Relaxed structures from a DFT study of Mn on Zr's site at the prismatic ⟨a⟩ edge dislocation in Zr (P63/mmc)

They can include metastable forms and reference structures, such as a clean host or a free molecule. Learned potentials proposed many of the starting structures, and made any amorphous part.

The defect in the dipole's cell (MnZr647), relaxed in PBEsol with the first 416 atoms held:
648
Lattice="42.8226 0 0 1.4974 33.2304 0 0 0 10.2462" pbc="T T T"
Zr 25.672 1.623 0.001
Zr 22.397 1.718 0.001
Zr 38.797 1.658 0.001
Zr 19.105 1.843 0.001
Zr 42.098 1.768 0.001
Zr 2.595 1.905 0.001
Zr 5.899 1.98 0.001
Zr 9.207 1.999 0
Zr 12.515 1.992 0
Zr 15.815 1.95 0.001
Zr 27.325 4.314 0.002
Zr 30.59 4.271 0.002
Zr 33.858 4.281 0.002
Zr 37.131 4.336 0.002
Zr 24.057 4.397 0.002
Zr 40.414 4.427 0.001
Zr 20.778 4.509 0.001
Zr 0.894 4.551 0.001
Zr 17.471 4.646 0.001
Zr 4.231 4.682 0.001
Zr 7.544 4.727 0
Zr 10.853 4.735 0
Zr 14.162 4.714 0.001
Zr 28.981 7.032 0.002
Zr 32.212 7.011 0.002
Zr 35.45 7.041 0.002
Zr 25.745 7.098 0.002
Zr 38.702 7.116 0.001
Zr 22.488 7.199 0.002
Zr 41.988 7.227 0.001
Zr 19.185 7.325 0.002
Zr 2.51 7.369 0
Zr 5.886 7.537 -0.001
Zr 15.815 7.493 0.002
Zr 9.193 7.571 0
Zr 12.492 7.559 0
Zr 27.467 9.833 0.002
Zr 30.615 9.784 0.002
Zr 33.768 9.786 0.002
Zr 36.917 9.84 0.002
Zr 24.33 9.92 0.002
Zr 40.05 9.937 0.001
Zr 21.213 10.041 0.002
Zr 43.151 10.082 0
Zr 18.153 10.219 0.001
Zr 3.355 10.304 0
Zr 6.324 10.525 0
Zr 15.158 10.459 0
Zr 9.267 10.57 -0.001
Zr 12.204 10.558 0.001
Zr 22.896 12.801 0.002
Zr 41.447 12.831 0.001
Zr 1.659 13.036 0
Zr 19.847 12.976 0.001
Zr 4.687 13.236 0
Zr 16.818 13.181 0.001
Zr 7.727 13.33 0
Zr 10.751 13.344 0
Zr 13.777 13.309 0.001
Zr 21.46 15.733 0.001
Zr 18.414 15.911 0.001
Zr 3.085 15.954 0
Zr 15.351 16.044 0
Zr 6.154 16.076 0
Zr 9.221 16.135 0
Zr 12.281 16.124 0
Zr 19.999 18.65 0.001
Zr 4.565 18.797 0
Zr 16.923 18.771 0
Zr 7.654 18.88 0
Zr 10.747 18.906 0
Zr 13.839 18.861 0
Zr 18.519 21.497 0
Zr 6.061 21.604 0
Zr 12.302 21.647 0
Zr 15.416 21.59 0
Zr 9.18 21.653 0
Zr 20.145 24.205 0
Zr 4.434 24.31 0.001
Zr 17.028 24.303 0
Zr 7.579 24.374 0
Zr 10.735 24.395 0
Zr 13.888 24.37 0
Zr 2.624 26.989 0.001
Zr 18.805 26.991 0
Zr 5.873 27.066 0.001
Zr 9.109 27.109 0
Zr 12.341 27.111 0
Zr 15.57 27.069 0
Zr 20.538 29.638 0
Zr 4.163 29.723 0.001
Zr 17.263 29.738 0
Zr 7.441 29.791 0
Zr 10.717 29.817 0
Zr 13.992 29.8 0
Zr 41.984 32.232 0.001
Zr 22.217 32.285 0.001
Zr 2.478 32.367 0.001
Zr 18.929 32.405 0.001
Zr 5.774 32.464 0.001
Zr 9.064 32.509 0
Zr 12.359 32.514 0
Zr 15.648 32.483 0.001
Zr 24.01 0.812 2.562
Zr 20.722 0.927 2.562
Zr 40.465 0.885 2.563
Zr 0.959 1.019 2.562
Zr 17.437 1.04 2.562
Zr 4.252 1.104 2.562
Zr 7.548 1.144 2.562
Zr 10.858 1.146 2.562
Zr 14.158 1.115 2.562
Zr 28.945 3.427 2.563
Zr 32.221 3.416 2.563
Zr 35.497 3.45 2.563
Zr 25.674 3.481 2.563
Zr 38.778 3.525 2.563
Zr 22.4 3.577 2.563
Zr 42.074 3.641 2.563
Zr 19.111 3.702 2.562
Zr 2.565 3.772 2.562
Zr 5.868 3.815 2.562
Zr 9.192 3.811 2.562
Zr 12.52 3.81 2.562
Zr 15.829 3.793 2.562
Zr 30.59 6.118 2.563
Zr 33.822 6.127 2.563
Zr 24.126 6.227 2.563
Zr 27.36 6.154 2.563
Zr 37.06 6.177 2.563
Zr 20.871 6.325 2.563
Zr 40.314 6.259 2.563
Zr 0.78 6.364 2.562
Zr 4.149 6.444 2.561
Zr 7.514 6.436 2.561
Zr 10.855 6.436 2.562
Zr 14.204 6.439 2.563
Zr 17.565 6.43 2.563
Zr 32.183 8.837 2.564
Zr 25.886 8.916 2.563
Zr 29.029 8.854 2.564
Zr 35.339 8.866 2.564
Zr 38.481 8.937 2.563
Zr 22.765 9.011 2.563
Zr 41.598 9.038 2.562
Zr 19.672 9.122 2.563
Zr 1.852 9.156 2.561
Zr 7.788 9.242 2.561
Zr 10.742 9.245 2.56
Zr 13.693 9.245 2.559
Zr 4.849 9.253 2.56
Zr 16.643 9.253 2.563
Zr 24.39 11.719 2.563
Zr 39.957 11.738 2.563
Zr 21.299 11.835 2.563
Zr 43.042 11.869 2.562
Zr 3.256 12.031 2.561
Zr 18.245 11.991 2.562
Zr 6.252 12.135 2.561
Zr 9.245 12.12 2.561
Zr 12.247 12.128 2.562
Zr 15.234 12.129 2.562
Zr 22.905 14.56 2.562
Zr 19.847 14.716 2.562
Zr 1.649 14.751 2.562
Zr 4.686 14.91 2.562
Zr 16.806 14.877 2.562
Zr 7.721 14.977 2.562
Zr 10.741 14.984 2.562
Zr 13.764 14.97 2.562
Zr 21.44 17.472 2.562
Zr 18.396 17.64 2.562
Zr 3.083 17.668 2.562
Zr 6.146 17.778 2.561
Zr 9.209 17.829 2.561
Zr 12.265 17.821 2.561
Zr 15.333 17.754 2.562
Zr 20.008 20.408 2.561
Zr 16.929 20.532 2.562
Zr 4.534 20.555 2.562
Zr 7.631 20.631 2.562
Zr 13.832 20.615 2.561
Zr 10.731 20.654 2.562
Zr 18.584 23.295 2.561
Zr 6 23.404 2.562
Zr 12.303 23.443 2.561
Zr 15.45 23.387 2.561
Zr 9.15 23.45 2.561
Zr 20.449 26.014 2.561
Zr 4.234 26.131 2.562
Zr 17.187 26.119 2.561
Zr 7.483 26.199 2.562
Zr 10.718 26.221 2.562
Zr 13.95 26.192 2.561
Zr 2.528 28.824 2.562
Zr 18.88 28.819 2.561
Zr 5.808 28.908 2.562
Zr 15.611 28.906 2.561
Zr 9.079 28.956 2.562
Zr 12.346 28.957 2.561
Zr 23.836 31.37 2.562
Zr 20.542 31.496 2.562
Zr 43.67 31.486 2.562
Zr 4.143 31.59 2.562
Zr 17.265 31.596 2.562
Zr 7.425 31.656 2.562
Zr 10.708 31.683 2.562
Zr 13.991 31.662 2.562
Zr 25.672 1.623 5.125
Zr 22.397 1.718 5.124
Zr 38.797 1.658 5.125
Zr 19.105 1.843 5.124
Zr 42.098 1.768 5.124
Zr 2.595 1.905 5.124
Zr 5.899 1.98 5.124
Zr 9.207 1.999 5.123
Zr 12.515 1.992 5.123
Zr 15.815 1.95 5.124
Zr 27.325 4.314 5.125
Zr 30.59 4.271 5.125
Zr 33.857 4.28 5.125
Zr 37.131 4.336 5.125
Zr 24.057 4.397 5.125
Zr 40.414 4.427 5.124
Zr 20.778 4.509 5.124
Zr 0.894 4.551 5.124
Zr 17.471 4.646 5.124
Zr 4.231 4.682 5.124
Zr 7.544 4.728 5.123
Zr 10.853 4.735 5.123
Zr 14.162 4.714 5.124
Zr 28.981 7.032 5.125
Zr 32.212 7.011 5.125
Zr 35.45 7.041 5.125
Zr 25.745 7.098 5.125
Zr 38.702 7.116 5.125
Zr 22.489 7.199 5.125
Zr 41.988 7.227 5.124
Zr 19.185 7.325 5.125
Zr 2.51 7.369 5.123
Zr 5.886 7.537 5.122
Zr 15.815 7.493 5.125
Zr 9.193 7.571 5.123
Zr 12.492 7.559 5.123
Zr 27.467 9.833 5.125
Zr 30.615 9.784 5.125
Zr 33.768 9.786 5.125
Zr 36.917 9.84 5.125
Zr 24.33 9.92 5.125
Zr 40.05 9.937 5.124
Zr 21.213 10.041 5.125
Zr 43.151 10.082 5.123
Zr 18.153 10.219 5.124
Zr 3.355 10.304 5.123
Zr 6.324 10.525 5.123
Zr 15.158 10.459 5.123
Zr 9.267 10.57 5.123
Zr 12.204 10.558 5.124
Zr 22.896 12.801 5.125
Zr 41.447 12.831 5.124
Zr 1.659 13.036 5.123
Zr 19.847 12.975 5.125
Zr 4.687 13.236 5.123
Zr 16.818 13.181 5.124
Zr 7.727 13.33 5.123
Zr 10.75 13.344 5.123
Zr 13.776 13.309 5.124
Zr 21.46 15.733 5.124
Zr 18.414 15.911 5.124
Zr 3.085 15.954 5.123
Zr 15.351 16.044 5.124
Zr 6.154 16.076 5.123
Zr 9.221 16.135 5.123
Zr 12.281 16.124 5.123
Zr 19.999 18.65 5.124
Zr 4.565 18.797 5.123
Zr 16.923 18.771 5.124
Zr 7.654 18.88 5.123
Zr 10.747 18.906 5.123
Zr 13.839 18.861 5.123
Zr 18.519 21.497 5.123
Zr 6.061 21.604 5.123
Zr 12.302 21.647 5.123
Zr 15.416 21.59 5.123
Zr 9.18 21.653 5.123
Zr 20.145 24.205 5.123
Zr 4.434 24.31 5.124
Zr 17.028 24.303 5.123
Zr 7.579 24.374 5.123
Zr 10.735 24.395 5.123
Zr 13.888 24.37 5.123
Zr 2.624 26.989 5.124
Zr 18.805 26.991 5.123
Zr 5.873 27.066 5.124
Zr 9.109 27.109 5.123
Zr 12.341 27.111 5.123
Zr 15.57 27.069 5.123
Zr 20.538 29.638 5.123
Zr 4.163 29.723 5.124
Zr 17.263 29.738 5.123
Zr 7.441 29.791 5.123
Zr 10.717 29.817 5.123
Zr 13.992 29.8 5.123
Zr 41.984 32.232 5.124
Zr 22.217 32.285 5.124
Zr 2.478 32.367 5.124
Zr 18.929 32.405 5.124
Zr 5.774 32.464 5.124
Zr 9.064 32.509 5.124
Zr 12.359 32.514 5.123
Zr 15.648 32.483 5.124
Zr 24.01 0.812 7.685
Zr 20.722 0.927 7.685
Zr 40.465 0.885 7.686
Zr 0.959 1.019 7.685
Zr 17.437 1.04 7.685
Zr 4.252 1.104 7.685
Zr 7.547 1.144 7.685
Zr 10.857 1.146 7.685
Zr 14.158 1.115 7.685
Zr 28.945 3.427 7.686
Zr 32.221 3.416 7.686
Zr 35.497 3.45 7.686
Zr 25.674 3.481 7.686
Zr 38.778 3.526 7.686
Zr 22.4 3.577 7.686
Zr 42.074 3.641 7.686
Zr 19.111 3.702 7.685
Zr 2.565 3.772 7.686
Zr 5.868 3.815 7.685
Zr 9.192 3.811 7.685
Zr 12.52 3.81 7.685
Zr 15.829 3.793 7.685
Zr 30.59 6.118 7.686
Zr 33.822 6.127 7.686
Zr 24.126 6.227 7.686
Zr 27.36 6.154 7.686
Zr 37.06 6.177 7.686
Zr 20.871 6.325 7.686
Zr 40.314 6.259 7.686
Zr 0.78 6.364 7.685
Zr 4.149 6.444 7.684
Zr 7.513 6.436 7.684
Zr 10.855 6.436 7.685
Zr 14.203 6.439 7.686
Zr 17.565 6.43 7.686
Zr 32.183 8.837 7.687
Zr 25.886 8.916 7.686
Zr 29.029 8.854 7.687
Zr 35.339 8.866 7.687
Zr 38.481 8.937 7.686
Zr 22.765 9.011 7.686
Zr 41.598 9.038 7.685
Zr 19.672 9.122 7.686
Zr 1.852 9.156 7.684
Zr 7.788 9.242 7.684
Zr 10.742 9.245 7.683
Zr 13.693 9.245 7.682
Zr 4.849 9.253 7.683
Zr 16.643 9.253 7.686
Zr 24.39 11.719 7.686
Zr 39.957 11.738 7.686
Zr 21.299 11.835 7.686
Zr 43.042 11.869 7.685
Zr 3.256 12.031 7.684
Zr 18.245 11.991 7.685
Zr 6.252 12.135 7.684
Zr 9.245 12.12 7.684
Zr 12.247 12.129 7.685
Zr 15.234 12.129 7.685
Zr 22.905 14.56 7.686
Zr 19.847 14.716 7.685
Zr 1.649 14.751 7.685
Zr 4.686 14.91 7.685
Zr 16.806 14.877 7.685
Zr 7.721 14.977 7.685
Zr 10.741 14.984 7.685
Zr 13.764 14.969 7.685
Zr 21.44 17.472 7.685
Zr 18.396 17.64 7.685
Zr 3.083 17.668 7.685
Zr 6.146 17.778 7.684
Zr 9.209 17.829 7.684
Zr 12.265 17.821 7.684
Zr 15.333 17.754 7.685
Zr 20.008 20.408 7.684
Zr 16.929 20.532 7.684
Zr 4.534 20.555 7.685
Zr 7.631 20.631 7.685
Zr 13.832 20.615 7.684
Zr 10.731 20.654 7.685
Zr 18.584 23.295 7.684
Zr 6 23.404 7.685
Zr 12.303 23.443 7.684
Zr 15.45 23.387 7.684
Zr 9.15 23.45 7.684
Zr 20.449 26.014 7.684
Zr 4.234 26.131 7.685
Zr 17.187 26.119 7.684
Zr 7.483 26.199 7.685
Zr 10.719 26.221 7.684
Zr 13.95 26.192 7.684
Zr 2.528 28.824 7.685
Zr 18.88 28.819 7.685
Zr 5.808 28.908 7.685
Zr 15.611 28.906 7.684
Zr 9.079 28.956 7.684
Zr 12.346 28.957 7.685
Zr 23.836 31.37 7.685
Zr 20.542 31.496 7.685
Zr 43.67 31.486 7.686
Zr 4.143 31.59 7.685
Zr 17.265 31.596 7.685
Zr 7.425 31.656 7.685
Zr 10.708 31.683 7.685
Zr 13.991 31.662 7.685
Zr 32.234 1.547 -0.001
Zr 28.949 1.558 0.004
Zr 35.514 1.581 0.003
Zr 29.078 12.617 0.002
Zr 25.98 12.692 0.002
Zr 27.58 15.479 0.006
Zr 24.508 15.575 0.004
Zr 42.864 15.773 0.002
Zr 26.108 18.342 0.009
Zr 29.17 18.27 0.017
Zr 38.237 18.311 0.006
Zr 23.058 18.491 0
Zr 27.703 21.086 0.004
Zr 24.671 21.218 -0.001
Zr 21.612 21.375 0.003
Zr 2.957 21.516 0.002
Zr 26.291 23.954 0.025
Zr 29.26 24.008 0.02
Zr 23.251 24.091 0.005
Zr 40.983 24.101 0.02
Zr 1.282 24.215 -0.001
Zr 32.086 26.745 0.008
Zr 25.353 26.783 0.01
Zr 28.699 26.803 0.006
Zr 22.057 26.889 0.003
Zr 42.16 26.878 0.015
Zr 27.095 29.436 0.008
Zr 30.436 29.389 0.021
Zr 37.069 29.38 0.013
Zr 23.822 29.513 0.001
Zr 40.373 29.464 0
Zr 43.693 29.612 0.002
Zr 28.787 32.093 0.004
Zr 32.089 32.075 0.003
Zr 35.394 32.08 0.003
Zr 38.679 32.124 0.002
Zr 25.497 32.183 0.003
Zr 30.718 21.154 0.075
Zr 33.782 21.181 0.074
Zr 37.934 23.929 0.085
Zr 35.393 26.745 0.054
Zr 32.24 23.908 0.197
Mn 33.317 22.598 2.305
Zr 33.681 17.077 2.546
Zr 36.751 17.157 2.549
Zr 35.193 19.833 2.537
Zr 32.157 19.941 2.528
Zr 38.195 20.094 2.546
Zr 35.903 22.752 2.49
Zr 27.295 0.737 2.563
Zr 30.592 0.712 2.564
Zr 33.874 0.721 2.563
Zr 37.162 0.772 2.564
Zr 27.494 11.638 2.563
Zr 30.606 11.581 2.562
Zr 33.732 11.583 2.56
Zr 36.85 11.643 2.561
Zr 32.161 14.318 2.557
Zr 29.073 14.38 2.565
Zr 35.254 14.358 2.553
Zr 25.99 14.46 2.565
Zr 38.344 14.452 2.557
Zr 41.421 14.585 2.561
Zr 30.65 17.122 2.561
Zr 27.575 17.205 2.568
Zr 24.5 17.315 2.565
Zr 39.824 17.326 2.556
Zr 42.862 17.517 2.561
Zr 29.165 19.96 2.58
Zr 26.118 20.056 2.571
Zr 23.072 20.234 2.562
Zr 41.201 20.268 2.557
Zr 1.44 20.436 2.56
Zr 27.817 22.766 2.571
Zr 39.359 22.942 2.552
Zr 24.779 22.988 2.562
Zr 21.709 23.169 2.564
Zr 42.501 23.181 2.558
Zr 2.832 23.317 2.562
Zr 33.697 25.36 2.596
Zr 27.115 25.727 2.569
Zr 30.37 25.754 2.553
Zr 37.074 25.752 2.564
Zr 23.747 25.888 2.566
Zr 40.402 25.886 2.56
Zr 43.773 26.023 2.562
Zr 28.756 28.536 2.574
Zr 32.141 28.466 2.558
Zr 35.35 28.482 2.569
Zr 25.462 28.572 2.568
Zr 38.715 28.553 2.563
Zr 22.161 28.707 2.562
Zr 42.05 28.713 2.562
Zr 30.444 31.234 2.564
Zr 33.736 31.215 2.566
Zr 37.029 31.242 2.565
Zr 27.12 31.28 2.566
Zr 40.342 31.342 2.563
Zr 30.868 22.736 2.693
Zr 33.676 21.352 4.744
Zr 37.953 23.919 5.029
Zr 32.233 1.547 5.129
Zr 28.949 1.559 5.124
Zr 35.514 1.582 5.124
Zr 29.078 12.617 5.125
Zr 32.174 12.57 5.121
Zr 35.276 12.604 5.12
Zr 25.98 12.691 5.126
Zr 38.375 12.69 5.122
Zr 30.652 15.418 5.122
Zr 33.69 15.392 5.117
Zr 27.578 15.479 5.128
Zr 36.76 15.451 5.117
Zr 24.507 15.575 5.125
Zr 39.819 15.586 5.115
Zr 42.86 15.775 5.118
Zr 35.172 18.208 5.111
Zr 26.105 18.341 5.13
Zr 29.161 18.26 5.125
Zr 32.2 18.274 5.103
Zr 38.209 18.328 5.083
Zr 23.057 18.491 5.126
Zr 41.25 18.515 5.119
Zr 1.488 18.68 5.126
Zr 27.7 21.089 5.149
Zr 36.627 21.065 5.06
Zr 24.67 21.22 5.128
Zr 39.638 21.237 5.146
Zr 21.611 21.375 5.124
Zr 42.688 21.393 5.12
Zr 2.956 21.516 5.121
Zr 26.289 23.953 5.126
Zr 29.23 23.998 5.099
Zr 23.252 24.092 5.128
Zr 40.981 24.102 5.099
Zr 1.28 24.214 5.124
Zr 38.806 26.744 5.137
Zr 25.353 26.781 5.131
Zr 28.691 26.801 5.143
Zr 32.076 26.773 5.096
Zr 35.387 26.767 5.096
Zr 22.057 26.889 5.123
Zr 42.158 26.878 5.111
Zr 27.093 29.439 5.132
Zr 30.427 29.398 5.112
Zr 33.756 29.411 5.146
Zr 37.071 29.383 5.119
Zr 23.82 29.513 5.127
Zr 40.374 29.464 5.126
Zr 43.693 29.611 5.123
Zr 28.785 32.096 5.125
Zr 32.086 32.078 5.129
Zr 35.396 32.085 5.126
Zr 38.68 32.125 5.126
Zr 25.497 32.184 5.125
Zr 30.697 21.078 5.185
Zr 32.142 24.011 5.234
Zr 35.13 24.012 5.283
Zr 35.157 19.878 7.639
Zr 33.627 22.63 7.579
Zr 27.294 0.737 7.687
Zr 30.581 0.712 7.688
Zr 33.885 0.72 7.687
Zr 37.165 0.773 7.687
Zr 27.494 11.637 7.686
Zr 30.606 11.579 7.685
Zr 33.731 11.582 7.683
Zr 36.85 11.642 7.683
Zr 32.156 14.315 7.68
Zr 29.07 14.377 7.686
Zr 35.259 14.363 7.677
Zr 25.987 14.46 7.688
Zr 38.349 14.45 7.679
Zr 41.424 14.58 7.682
Zr 30.638 17.124 7.683
Zr 33.678 17.113 7.665
Zr 27.576 17.2 7.695
Zr 36.764 17.172 7.671
Zr 24.501 17.309 7.689
Zr 39.82 17.302 7.673
Zr 42.862 17.498 7.68
Zr 29.184 19.929 7.719
Zr 32.211 19.919 7.675
Zr 26.112 20.046 7.695
Zr 38.205 19.99 7.651
Zr 23.069 20.238 7.686
Zr 41.242 20.252 7.676
Zr 1.455 20.447 7.682
Zr 36.605 22.633 7.664
Zr 27.779 22.775 7.712
Zr 24.781 23 7.688
Zr 39.476 23.058 7.689
Zr 21.708 23.167 7.686
Zr 42.524 23.195 7.683
Zr 2.845 23.316 7.685
Zr 37.04 25.649 7.689
Zr 27.107 25.722 7.698
Zr 30.403 25.701 7.677
Zr 33.701 25.703 7.683
Zr 23.739 25.892 7.691
Zr 40.512 25.913 7.686
Zr 43.791 26.037 7.685
Zr 28.763 28.533 7.696
Zr 32.063 28.487 7.686
Zr 35.422 28.483 7.696
Zr 25.467 28.565 7.691
Zr 38.722 28.552 7.686
Zr 22.159 28.705 7.686
Zr 42.063 28.708 7.686
Zr 30.428 31.223 7.689
Zr 33.742 31.234 7.689
Zr 37.042 31.236 7.688
Zr 27.116 31.28 7.69
Zr 40.349 31.344 7.686
Zr 30.71 22.697 7.76
Zr 35.098 23.974 9.995
Zr 32.175 12.571 10.244
Zr 35.277 12.604 10.241
Zr 38.376 12.687 10.245
Zr 30.651 15.416 10.244
Zr 33.691 15.389 10.231
Zr 36.767 15.448 10.235
Zr 39.826 15.58 10.243
Zr 35.194 18.199 10.222
Zr 32.196 18.262 10.232
Zr 41.264 18.506 10.241
Zr 1.492 18.679 10.241
Zr 36.699 21.011 10.239
Zr 39.655 21.219 10.208
Zr 42.693 21.39 10.241
Zr 38.807 26.748 10.232
Zr 33.749 29.399 10.234
